Crystal  Symmetry  Method  Remark  Energy of mixing ΔE_mix (reference states: Hg2SnGeAs4 and Hg2SnGeP4, both in space group I-4) [meV atom⁻¹]
Hg2SnGeAs3P  P1  AM05  doubtful: it includes the strain energy of another functional's geometry  0.508
Hg2SnGeAsP3  P1  GGA-PBEsol  -  2.569